Calculated properties

C9H11NOS [P-1, No. 2] by r2SCAN+rVV10 => quadrupole coupling size (N) 3.78 MHz, highest NQR line (N) 3.25 MHz, field gradient Vzz (S) 22.6 ×10²¹ V/m², field gradient's asymmetry (S) 0.92, quadrupole coupling size (S) 37.9 MHz, highest NQR line (S) 21.5 MHz